Simulation summary

metal-insulator-metal stack (amorphous SiO2, TiN(001) electrodes, O excess of 1.7 atoms/nm²), O atom (bonded to 2 Si at 1.64 to 1.76 Å and 1 Ti at 2.17 Å; 3.0 Å from the defect's centre; 2.1 Å into the amorphous SiO2 from the electrode's outer plane) at H on O's site (2.0 Å into the amorphous SiO2 from the electrode's outer plane) in a stack by r2SCAN ΔSCF (remark: atoms' shifts narrowly missed their lab check; one small model of the interface) -> core-level O 1s binding-energy shift (relative to the same atom without the defect) -0.79 eV
In-Ga-Zn oxide (amorphous, 5:1:6 metal atomic ratio), O atom (of those within 4 Å) whose 1s level changes most at an O vacancy holding one H (charge -1; with two electrons trapped on metals) by r2SCAN ΔSCF (remark: not checked against measurements; a learned potential made the glass; without the cell's charged background, about 0.2 eV higher per unit of positive charge; most sites may ionize in a larger cell; some sites aren't minima in HSE06; some sites include a lasting rearrangement of the glass; most sites are probably less stable than at charge +1) -> core-level O 1s binding-energy shift (relative to its element's mean in the defect-free film, mean over 28 sites) -0.30 eV, core-level O 1s binding-energy shift (relative to its element's mean in the defect-free film, lowest of 28 sites) -1.34 eV, core-level O 1s binding-energy shift (relative to its element's mean in the defect-free film, highest of 28 sites) 0.75 eV
non-crystalline In-Zn oxide of metal composition In:Zn = 1:5, O atom (neighbours Zn at 1.99 Å (which has 4 O), Zn at 2.02 Å (4 O), Zn at 2.05 Å (4 O), Zn at 2.20 Å (4 O)), defect-free quenched configuration #5 by HSE06 ΔSCF on r2SCAN geometries (remark: not checked against measurements; a learned potential made the glass) -> core-level O 1s binding-energy shift (relative to its element's mean in the defect-free film) -0.14 eV
HfO2 (amorphous) contacted on both sides by TiN(001), O atom (bonded to 3 Hf at 1.97 to 2.28 Å; 2.5 Å from the defect's centre; 4.2 Å into the amorphous HfO2 from the electrode's outer plane) at an O vacancy (2.2 Å into the amorphous HfO2 from the electrode's outer plane) in a stack by PBEsol ΔSCF on r2SCAN geometries (remark: atoms' shifts narrowly missed their lab check; one small model of the interface; the stack has a lower, rebuilt form; includes a wider rearrangement of the stack; atoms move off their sites) -> core-level O 1s binding-energy shift (relative to the same atom without the defect) 0.00 eV, initial-state part of the O 1s shift (relative to the same atom without the defect) 0.02 eV, final-state (screening) part of the O 1s shift (relative to the same atom without the defect) -0.02 eV
non-crystalline Ga-Zn oxide of metal composition Ga:Zn = 1:1, O atom (neighbours Ga at 1.85 Å (which has 4 O), Ga at 1.87 Å (4 O), Zn at 2.07 Å (5 O); 2.59 Å from the defect) at interstitial H (charge -1; as H on metal; nearest metals Zn at 1.7 Å, Zn at 1.7 Å, Ga at 2.6 Å, Ga at 3.0 Å and Zn at 3.4 Å) by HSE06 ΔSCF on r2SCAN geometries (remark: not checked against measurements; a learned potential made the glass; the structure isn't a minimum in HSE06; usually not the lowest form at this charge; without the cell's charged background, about 0.2 eV higher per unit of positive charge) -> core-level O 1s binding-energy shift (relative to its element's mean in the defect-free film) 0.07 eV
monoclinic hafnium oxide, Hf-site In next to interstitial Li, charge 0, atom: O with 2 Hf at 2.04 to 2.12 Å, 1 Li at 2.09 Å and 1 In at 2.17 Å, 2.1 Å from the defect by r2SCAN ΔSCF (remark: such values missed their lab check) -> core-level O 1s binding-energy shift (relative to the same site in the perfect crystal) -0.18 eV, core-level O 1s binding-energy shift (relative to the mean over O's sites in the perfect crystal) -0.42 eV, initial-state part of the O 1s shift (relative to the same site in the perfect crystal) -0.12 eV, final-state (screening) part of the O 1s shift (relative to the same site in the perfect crystal) -0.06 eV
HZO (space group Pc), Zr-site La next to O-site N, polar orthorhombic phase, Hf and Zr in alternate (001) planes, charge 0, on the O site with 2 Zr at 2.04 to 2.16 Å and 1 Hf at 2.13 Å, atom: O with 2 Hf at 2.10 to 2.20 Å, 1 Zr at 2.18 Å and 1 La at 2.49 Å, 2.5 Å from the defect by r2SCAN ΔSCF (remark: such values missed their lab check) -> core-level O 1s binding-energy shift (relative to the same site in the perfect crystal) -0.39 eV, core-level O 1s binding-energy shift (relative to the mean over O's sites in the perfect crystal) -0.17 eV, initial-state part of the O 1s shift (relative to the same site in the perfect crystal) -0.37 eV, final-state (screening) part of the O 1s shift (relative to the same site in the perfect crystal) -0.02 eV
non-crystalline In-Ga oxide of metal composition In:Ga = 2:1, O atom (neighbours Ga at 1.97 Å (which has 6 O), In at 2.06 Å (5 O), In at 2.22 Å (6 O), Ga at 2.30 Å (5 O); 2.05 Å from the defect) at an O vacancy (charge +2; the missing O was bonded to 2 In and 1 Ga; nearest metals In at 2.2 Å, In at 2.2 Å, Ga at 2.9 Å, In at 3.1 Å and Ga at 3.2 Å) by LAK ΔSCF on r2SCAN geometries (remark: not checked against measurements; a learned potential made the glass; without the cell's charged background, about 0.2 eV higher per unit of positive charge) -> core-level O 1s binding-energy shift (relative to its element's mean in the defect-free film) -0.05 eV
antiferrodistortive strontium titanate, Ti-site vanadium, charge +1, atom: O with 1 V at 1.79 Å, 1 Ti at 2.15 Å and 4 Sr at 2.70 to 2.85 Å, 1.8 Å from the defect by HSE06 ΔSCF on r2SCAN geometries (remark: such values missed their lab check) -> core-level O 1s binding-energy shift (relative to the same site in the perfect crystal) 0.49 eV, core-level O 1s binding-energy shift (relative to the mean over O's sites in the perfect crystal) 0.49 eV
non-crystalline In-Zn oxide of metal composition In:Zn = 2:1, O atom (neighbours Zn at 1.95 Å (which has 5 O), In at 2.10 Å (6 O), In at 2.20 Å (5 O), In at 2.36 Å (6 O); 2.47 Å from the defect) at interstitial H (charge -1; as H on metal; nearest metals Zn at 2.0 Å, In at 2.0 Å, Zn at 2.0 Å, Zn at 2.3 Å and Zn at 3.1 Å) by LAK ΔSCF on r2SCAN geometries (remark: not checked against measurements; a learned potential made the glass; it may ionize in a larger cell; usually not the lowest form at this charge; without the cell's charged background, about 0.2 eV higher per unit of positive charge) -> core-level O 1s binding-energy shift (relative to its element's mean in the defect-free film) -0.53 eV
GeO2 on (001) germanium, O atom (bonded to 3 Ge at 1.84 to 2.00 Å; 5.1 Å from the defect's centre; 1.9 Å into the amorphous GeO2 from the interface) at an O vacancy (charge 0; 4.9 Å into the amorphous GeO2 from the interface) in a stack by HSE06 ΔSCF (remark: atoms' shifts narrowly missed their lab check; one small model of the interface; atoms move off their sites; not converged with the cell's size) -> core-level O 1s binding-energy shift (relative to the mean line inside the amorphous GeO2 without the defect) 0.91 eV
metal-insulator-metal stack (amorphous SiO2, TaN(001) electrodes, O excess of 4.0 atoms/nm²), O atom (bonded to 1 Si at 1.60 Å and 1 Ta at 1.88 Å with an angle of 176°; 3.1 Å from the defect's centre; 1.8 Å into the amorphous SiO2 from the electrode's outer plane) at O on N's site (in the electrode's outer plane) in a stack by PBEsol ΔSCF on r2SCAN geometries (remark: atoms' shifts narrowly missed their lab check; one small model of the interface) -> core-level O 1s binding-energy shift (relative to the same atom without the defect) 0.18 eV, initial-state part of the O 1s shift (relative to the same atom without the defect) 0.17 eV, final-state (screening) part of the O 1s shift (relative to the same atom without the defect) 0.01 eV
non-crystalline In-Ga oxide of metal composition In:Ga = 1:2, O atom (neighbours Ga at 1.80 Å (which has 4 O), In at 2.07 Å (4 O), Ga at 2.21 Å (4 O); 2.54 Å from the defect) at an O vacancy holding two H (charge 0; as two H on metals; the missing O was bonded to 2 In and 1 Ga; nearest metals Ga at 1.9 Å, Ga at 2.7 Å, In at 2.9 Å, Ga at 3.2 Å and In at 3.3 Å) by LAK ΔSCF on r2SCAN geometries (remark: not checked against measurements; a learned potential made the glass) -> core-level O 1s binding-energy shift (relative to its element's mean in the defect-free film) -0.99 eV
amorphous In-Ga-Zn oxide (In:Ga:Zn = 5:1:3), O atom (neighbours Ga at 1.86 Å (which has 4 O), In at 2.11 Å (5 O), In at 2.29 Å (5 O), In at 2.53 Å (6 O); 2.48 Å from the defect) at interstitial H (charge -1; as H on metal; nearest metals Zn at 1.7 Å, In at 1.9 Å, Zn at 2.5 Å, Ga at 2.9 Å and In at 3.2 Å) by LAK ΔSCF on r2SCAN geometries (remark: not checked against measurements; a learned potential made the glass; usually not the lowest form at this charge; without the cell's charged background, about 0.2 eV higher per unit of positive charge) -> core-level O 1s binding-energy shift (relative to its element's mean in the defect-free film) 0.28 eV
α-cristobalite SiO2(101) with 4.9 single silanols per nm², O atom (in C6H13O3V; bonded to C and V; accepting an H bond from O) of the adsorbed product of the step O-VO(OiPr)2* + H → O-VO(OiPr)(OCMe2)* + H2 (earlier: VO(OiPr)3 binds at O-H and loses OiPr as iPrOH), coverage 0.61 per nm² by HSE06 ΔSCF on r2SCAN+rVV10 geometries (remark: not checked against measurements; the product may have lower forms) -> core-level O 1s binding-energy shift (relative to O bonded to C and V in gaseous VO(OiPr)3) -0.63 eV
OH-terminated amorphous InGaZnO4 (6.9 OH nm⁻²), O atom (in C5H14NOSn; bonded to H and Sn; donating an H bond to O) of the adsorbed product of the step O-Sn(iPr)(NMe2)2* + H2O → O-Sn(iPr)(NMe2)(OH)* + HNMe2 (earlier: Sn(iPr)(NMe2)3 binds at O-H and loses NMe2 as HNMe2), coverage = 0.86/nm2 by HSE06 ΔSCF on r2SCAN+rVV10 geometries (remark: not checked against measurements; one small patch, and a learned potential made the glass; the surface is metastable, as it has a lower form; the product may have lower forms) -> core-level O 1s binding-energy shift (relative to O bonded to 2 H in gaseous H2O) -4.32 eV
non-crystalline In-Zn oxide of metal composition In:Zn = 1:2, O atom (of a hydroxyl; neighbours In at 2.17 Å (which has 6 O), In at 2.18 Å (6 O), Zn at 2.19 Å (4 O); H at 0.970 Å; 0.97 Å from the defect) at an O vacancy holding two H (charge +2; as one H on metal and a hydroxyl; the missing O was bonded to 1 In and 3 Zn; nearest metals Zn at 1.7 Å, In at 1.9 Å, Zn at 2.2 Å, Zn at 2.7 Å and In at 3.3 Å) by HSE06 ΔSCF on r2SCAN geometries (remark: a learned potential made the glass; without the cell's charged background, about 0.2 eV higher per unit of positive charge) -> core-level O 1s binding-energy shift (relative to its element's mean in the defect-free film) 1.99 eV
In-Ga-Zn oxide (amorphous, 2:3:1 metal atomic ratio), O atom (of a hydroxyl; neighbours Ga at 1.91 Å (which has 4 O), In at 2.29 Å (6 O), In at 2.52 Å (4 O); H at 0.997 Å; 1.0 Å from the defect) at interstitial H (charge -1; as a hydroxyl; nearest metals Ga at 2.3 Å, Ga at 2.3 Å, Ga at 2.7 Å, In at 2.8 Å and In at 2.9 Å) by r2SCAN ΔSCF (remark: a learned potential made the glass; metals trap two of the electrons, and in HSE06 such forms are almost never as stable as charge +1; without the cell's charged background, about 0.2 eV higher per unit of positive charge) -> core-level O 1s binding-energy shift (relative to its element's mean in the defect-free film) 1.77 eV
SiO2-on-GaN heterostructure with (1-100) substrate orientation, O atom (bonded to 2 Si at 1.66 to 1.85 Å and 1 Ga at 1.93 Å; 4.0 Å from the defect's centre; 0.5 Å into the amorphous SiO2 from the interface) at an O vacancy (charge +2; 1.4 Å into the amorphous SiO2 from the interface) in a stack by PBEsol ΔSCF on HSE06 geometries (remark: atoms' shifts narrowly missed their lab check; one small model of the interface; not converged with the cell's size) -> core-level O 1s binding-energy shift (relative to the mean line inside the amorphous SiO2 without the defect) 0.99 eV, initial-state part of the O 1s shift (relative to the mean line inside the amorphous SiO2 without the defect) 2.16 eV
beta-Ga2O3 (space group C2/m), S on O's site, charge +4, on the O site with 3 Ga at 1.84 to 1.94 Å, atom: O with 1 S at 1.58 Å and 1 Ga at 1.98 Å, 1.6 Å from the defect by PBEsol ΔSCF on r2SCAN geometries (remark: such values missed their lab check; metastable, as the same atoms form a lower defect) -> core-level O 1s binding-energy shift (relative to the same site in the perfect crystal) 3.39 eV, core-level O 1s binding-energy shift (relative to the mean over O's sites in the perfect crystal) 3.17 eV
In-Ga-Zn oxide (amorphous, 2:1:1 metal atomic ratio), O atom (neighbours Zn at 1.96 Å (which has 4 O), In at 2.09 Å (5 O), In at 2.11 Å (7 O); 2.72 Å from the defect) at interstitial H (charge -1; as H on metal; nearest metals In at 1.8 Å, In at 1.9 Å, Zn at 2.7 Å, Zn at 3.0 Å and In at 3.2 Å) by LAK ΔSCF on r2SCAN geometries (remark: not checked against measurements; a learned potential made the glass; usually not the lowest form at this charge; without the cell's charged background, about 0.2 eV higher per unit of positive charge) -> core-level O 1s binding-energy shift (relative to its element's mean in the defect-free film) -0.99 eV
amorphous Ga-Zn oxide (Ga:Zn = 1:5), O atom (of a hydroxyl; neighbours Ga at 1.85 Å (which has 4 O), Zn at 1.93 Å (4 O); H at 1.012 Å; 1.01 Å from the defect) at interstitial H (charge -1; as a hydroxyl; nearest metals Ga at 2.2 Å, Ga at 2.5 Å, Zn at 2.6 Å, Zn at 2.6 Å and Zn at 2.9 Å) by HSE06 ΔSCF on r2SCAN geometries (remark: a learned potential made the glass; it may ionize in a larger cell; metals trap two of the electrons, and in HSE06 such forms are almost never as stable as charge +1; without the cell's charged background, about 0.2 eV higher per unit of positive charge) -> core-level O 1s binding-energy shift (relative to its element's mean in the defect-free film) 1.13 eV
In-Ga-Zn oxide (amorphous, 2:1:2 metal atomic ratio), O atom (neighbours Zn at 1.91 Å (which has 4 O), Ga at 1.94 Å (5 O), Ga at 1.97 Å (5 O), Zn at 2.25 Å (5 O)), defect-free quenched configuration #6 by r2SCAN ΔSCF (remark: not checked against measurements; a learned potential made the glass) -> core-level O 1s binding-energy shift (relative to its element's mean in the defect-free film) -0.26 eV
amorphous SiO2 on amorphous InGaZnO4, O atom (bonded to 1 H at 0.97 Å, 1 Zn at 2.12 Å and 2 In at 2.16 to 2.26 Å; bonded to the added H; 2.1 Å into the amorphous InGaZnO4 from the interface) at a Ga vacancy with added 2 H (charge +1; 2.1 Å into the amorphous InGaZnO4 from the interface) in a stack by PBEsol ΔSCF on HSE06 geometries (remark: atoms' shifts narrowly missed their lab check; one small model of the interface; includes a wider rearrangement of the stack; an unsure alignment; atoms move off their sites) -> core-level O 1s binding-energy shift (relative to the same atom without the defect) 1.61 eV, initial-state part of the O 1s shift (relative to the same atom without the defect) 0.89 eV, final-state (screening) part of the O 1s shift (relative to the same atom without the defect) 0.72 eV
Al2O3/4H-SiC(0001), O atom (bonded to 4 Al at 1.86 to 2.18 Å; 4.3 Å from the defect's centre; 3.1 Å into the amorphous Al2O3 from the interface at the Si face (0001) of 4H-SiC) at an O vacancy (charge 0; 5.3 Å into the amorphous Al2O3 from the interface at the C face (000-1) of 4H-SiC) in a stack by PBEsol ΔSCF on HSE06 geometries (remark: atoms' shifts narrowly missed their lab check; one small model of the interface) -> core-level O 1s binding-energy shift (relative to the same atom without the defect) 0.92 eV, initial-state part of the O 1s shift (relative to the same atom without the defect) 1.20 eV, final-state (screening) part of the O 1s shift (relative to the same atom without the defect) -0.28 eV
amorphous Ga-Zn oxide (Ga:Zn = 1:2), O atom (neighbours Ga at 1.89 Å (which has 4 O), Zn at 1.91 Å (3 O), Zn at 2.08 Å (4 O), Zn at 2.11 Å (4 O); 2.95 Å from the defect) at an O vacancy holding one H (charge +1; as H on metal; the missing O was bonded to 1 Ga and 2 Zn; nearest metals Ga at 1.8 Å, Zn at 1.9 Å, Zn at 2.6 Å, Zn at 3.4 Å and Ga at 3.4 Å) by LAK ΔSCF on r2SCAN geometries (remark: not checked against measurements; a learned potential made the glass; without the cell's charged background, about 0.2 eV higher per unit of positive charge) -> core-level O 1s binding-energy shift (relative to its element's mean in the defect-free film) 0.69 eV
In-Ga-Zn oxide (amorphous, 1:2:1 metal atomic ratio), O atom (neighbours Zn at 1.87 Å (which has 4 O), Ga at 1.90 Å (3 O), In at 2.04 Å (5 O); 3.27 Å from the defect) at an O vacancy (charge 0; the missing O was bonded to 2 Ga and 1 Zn; nearest metals Zn at 1.6 Å, Ga at 1.7 Å, Ga at 2.3 Å, Ga at 2.8 Å and Zn at 3.7 Å) by r2SCAN ΔSCF (remark: not checked against measurements; a learned potential made the glass) -> core-level O 1s binding-energy shift (relative to its element's mean in the defect-free film) -0.23 eV
Ir(111) with a quarter monolayer of O adsorbed at fcc hollows in a (2×2) pattern, O atom (bonded to C, and to Ir of the surface) of intact adsorbed EtCOOH, coverage = 0.98/nm2 by PBEsol ΔSCF on r2SCAN+rVV10 geometries (remark: not checked against measurements; at best metastable, as a reacted form is lower) -> core-level O 1s binding-energy shift (relative to O bonded to C in gaseous EtCOOH, after adding the adsorbate-free surface's work function) -0.30 eV
amorphous In-Ga oxide (In:Ga = 1:5), O atom (neighbours Ga at 1.88 Å (which has 4 O), Ga at 1.88 Å (4 O), Ga at 1.94 Å (4 O)), defect-free, quenched sample 5 by r2SCAN ΔSCF (remark: not checked against measurements; a learned potential made the glass) -> core-level O 1s binding-energy shift (relative to its element's mean in the defect-free film) 0.52 eV
monoclinic zirconia (space group P2_1/c), Zr-site Y next to Zr-site Y, charge 0, atom: O with 1 O at 1.49 Å, 2 Zr at 2.24 to 2.26 Å and 1 Y at 2.34 Å, 2.3 Å from the defect by PBEsol ΔSCF on r2SCAN geometries (remark: such values missed their lab check; less sure, as charge may have moved towards the hole) -> core-level O 1s binding-energy shift (relative to the same site in the perfect crystal) 2.68 eV, core-level O 1s binding-energy shift (relative to the mean over O's sites in the perfect crystal) 2.45 eV
bare (100)-oriented germanium surface with asymmetric dimers in a primitive (2×2) pattern, O atom (bonded to O, and to Ge of the surface; one of 2 alike) of intact adsorbed O3, coverage = 0.78/nm2 by r2SCAN ΔSCF on r2SCAN+rVV10 geometries (remark: not checked against measurements; at best metastable, as a reacted form is lower; less sure, as electrons probably drifted into a level that the hole pulls down) -> core-level O 1s binding-energy shift (relative to O bonded to O in gaseous O3) -5.70 eV, final-state (screening) part of the O 1s shift (relative to O bonded to O in gaseous O3) -3.68 eV
In-Ga-Zn oxide (amorphous, 1:1:2 metal atomic ratio), O atom (neighbours Ga at 1.84 Å (which has 4 O), Ga at 1.88 Å (4 O), Zn at 1.95 Å (4 O)), defect-free quenched configuration #7 by LAK ΔSCF on r2SCAN geometries (remark: not checked against measurements; a learned potential made the glass) -> core-level O 1s binding-energy shift (relative to its element's mean in the defect-free film) 0.47 eV